PBE0-D3(BJ)/SMD//B3LYP-D4 gives Si–O bond scission by H3PO4 in water for the SiH(OH)2–OSiH3 cluster model of hydrogen silsesquioxane (HSQ) (1 M etchant, 3 more waters treated explicitly, associative channel) (remark: this method missed its lab check) a Gibbs free energy of association of the separated reactants into the reactant complex at 25 °C of 11.4 kJ mol⁻¹, a G_rel of the 1st TS (forming Si–O bond, 25 °C, zero at separated reactants) of 52.0 kJ mol⁻¹, a relative free energy ΔG of the adduct IM1 at 25 °C (separated reactants taken as zero) of 42.6 kJ mol⁻¹, a ΔG(separated reactants → TS2) at 25 °C (H transfer) of 62.0 kJ mol⁻¹, a ΔG of the second intermediate vs. separated reactants (adduct, 25 °C) of 64.1 kJ mol⁻¹ and a ΔG(separated reactants → Si-O cleavage TS3) at 25 °C of 67.2 kJ mol⁻¹. DFT (r2SCAN) predicts that an In atom (bonded to 5 O at 2.04 to 2.32 Å) in amorphous In-Ga oxide (In:Ga = 1:1) (defect-free, quenched sample 2) (remark: such values missed their lab check, which had only other elements; a learned potential made the glass; the sign means little, as η is near 1) has a C_Q(¹¹⁵In) of -261 MHz and an electric field gradient asymmetry parameter of 0.91. DFT (r2SCAN) gives an In atom (bonded to 6 O; 3.53 Å from the defect) at interstitial H (charge +1; as a hydroxyl; nearest metals In at 2.5 Å, In at 2.6 Å, Zn at 2.8 Å, In at 3.1 Å and Ga at 3.3 Å) in amorphous indium gallium zinc oxide with an atomic ratio of In:Ga:Zn = 10:1:1 (remark: such values missed their lab check, which had only other elements; a learned potential made the glass) a C_Q(¹¹⁵In) of -226 MHz and an electric field gradient asymmetry parameter of 0.75. PBEsol on r²SCAN+rVV10 geometries gives perovskite-phase SrHfO3 with Ba occupying 6 of the Sr sites in 8 formula units (one quasirandom cell at its zero-stress lattice parameters, P2/m space group, pseudocubic axes ordered a ≤ b ≤ c) (remark: not checked against measurements; its symmetry isn't settled) an average Born effective charge of Hf along the a axis of 5.83 e, an average Hf Born charge Z* parallel to b of 5.83 e, a ⟨Z*cc⟩ of Hf of 5.85 e, an average Born effective charge of O along the a axis of -2.84 e, an average O Born charge Z* parallel to b of -2.84 e and a ⟨Z*cc⟩ of O of -2.87 e. harmonic transition-state theory on optB88-vdW//rev-vdW-DF2 gives the decomposition of chemisorbed or physisorbed CH3CH(CH3)NHCCH to surface-bound CH3CH(CH3)NCCH and H on Co/Si-terminated CoSi(100) (remark: the same calculation in rev-vdW-DF2 missed its lab check on barriers) a log10 kf(200 °C) in s⁻¹ of 6.0, a log10 kf(300 °C) in s⁻¹ of 7.2, a log10 kf(400 °C) in s⁻¹ of 8.1, a log10(k_rev/s⁻¹) at 300 °C, per site at unit coverages of 6.8 and a log₁₀ of the surface reaction probability per collision from the gas phase at 300 °C of 0.0. LAK on r²SCAN geometries gives a hydroxyl's H at interstitial H (charge -1; with two electrons trapped on metals) in amorphous Ga-Zn oxide (Ga:Zn = 1:1) (remark: such values missed their lab check, which had only other elements; a learned potential made the glass; some sites may ionize in a larger cell; most sites include a lasting rearrangement of the glass; most sites are probably less stable than at charge +1) an average absolute value of C_Q(²H) across 8 sites of 0.237 MHz, a smallest absolute ²H quadrupole coupling constant C_Q among 8 sites of 0.172 MHz, a max. absolute ²H QCC (C_Q, 8 sites) of 0.285 MHz and a 1σ dispersion in the magnitude of C_Q (e²qQ/h) for ²H over 8 sites of 0.038 MHz. DFT (r2SCAN) gives O at the Σ5 (210)[001] symmetric tilt grain boundary in bcc Mo (interstitial, 1.13 solute atoms per nm²) a shortest O-Mo contact of 2.03 angstrom, a net atomic charge of the O solute from Bader analysis of -1.25 e and a change in grain boundary normal expansion with respect to the clean boundary of 0.06 angstrom. PBEsol ΔSCF on r²SCAN+rVV10 geometries gives a surface O atom (bonded to H, and to C of the adsorbate; donating an H bond to O; 0.2 Å below the adsorbate-free surface's top heavy atom) beside reacted HCHO (turned into CH3O2 (with OH from the slab, on Hf)) on amorphous HfO2 with 6.7 OH per nm² (coverage 0.84 per nm²) (remark: its lab check passed, but had no case like this; one small patch, and a learned potential made the glass; other products may be lower) an O 1s binding energy (referenced to the vacuum level of the adsorbate-free surface, calibrated to one measured line) of 536.67 eV and an O 1s CLS relative to the substrate component of 2.16 eV. HSE06 ΔSCF on r²SCAN geometries gives an O atom (neighbours Ga at 1.90 Å (which has 4 O), Zn at 1.97 Å (4 O), Zn at 2.00 Å (4 O), Zn at 2.13 Å (5 O)) in amorphous indium gallium zinc oxide with an atomic ratio of In:Ga:Zn = 2:1:2 (defect-free, melt-quenched sample 3) (remark: not checked against measurements; a learned potential made the glass) an O 1s binding energy relative to the average for oxygen in the defect-free film of 0.53 eV. hybrid DFT (HSE06) gives a Fe_{Si} center in 4H-carborundum (P63mc) (4H polytype, charge +2, spin 1, on the hexagonal site of Si, about C3v symmetry, nucleus: C with 4 Si at 1.88 to 1.90 Å, 4.74 Å from the atom with the most spin, mean of 6 alike) (remark: may be spin-contaminated) an A_iso(¹³C) of -0.03 MHz, an anisotropic ¹³C HFC A_aniso (A∥ = A_iso + 2A_aniso) of -0.97 MHz, an integrated spin magnetization in the atom's Voronoi volume of -0.023 electrons and a p-projected spin magnetization within the atom's PAW sphere of -0.015 electrons. hybrid DFT (HSE06) gives H_ad on free-standing ML GaTe (remark: the same atoms are lower as another defect; not checked against measurements) a binding energy of the free neutral atom to the sheet (positive if bound) of 0.42 eV. ωB97M-V/SMD//B3LYP-D4 gives the aqueous cleavage of the Si-Si bond of Si(OH)3-SiH3 (a cluster model of silicon) by F⁻ (2 further explicit waters, etchant at 1 mol/L, associative path) (remark: this method missed its lab check) a free energy of the product complex with respect to the isolated reactants at 25 °C of -94.0 kJ mol⁻¹.